First-principles data

harmonic transition-state theory on optB88-vdW//rev-vdW-DF2 run on surface decomposition of CH3CH2CH2CH2* to CH3CH2CH2CH* + H* on the Al termination of RuAl(100) (remark: the same calculation in rev-vdW-DF2 missed its lab check on barriers) finished: log10 kf(200 °C) in s⁻¹ = -6.3, log10 kf(300 °C) in s⁻¹ = -3.0, log10 kf(400 °C) in s⁻¹ = -0.6, lg(k_rev/s⁻¹) at 300 °C, site-normalised, unit coverages = 2.7
r²SCAN with a full core hole run on amorphous InGaZnO4, O atom (neighbours Zn at 1.94 Å (which has 4 O), In at 2.07 Å (6 O), In at 2.18 Å (6 O), In at 2.34 Å (6 O); 3.59 Å from the defect) at an O vacancy (charge +2; the missing O was bonded to 2 Ga and 1 Zn; nearest metals Zn at 1.9 Å, Ga at 2.1 Å, Ga at 2.7 Å, In at 3.6 Å and Ga at 3.8 Å) (remark: such values missed their lab check; a learned potential made the glass; includes a lasting rearrangement of the glass) finished: defect-induced shift of the same atom's O K-edge onset = -0.34 eV, O K-edge XAS centroid shift vs. the same atom in the defect-free structure = 0.53 eV